Simulation summary

gas-phase reaction LaCl2(SMe) → LaCl2 + SMe by PBE0-D3(BJ) -> La-S distance to the leaving ligand in the reactant 2.641 Å, total Wiberg-Mayer bond order to the leaving ligand 1.08, relaxed force constant of the bond that breaks 153 N/m, Bader charge on the leaving ligand in the reactant -0.60 e, electronic dissociation energy to unrelaxed fragments 374 kJ/mol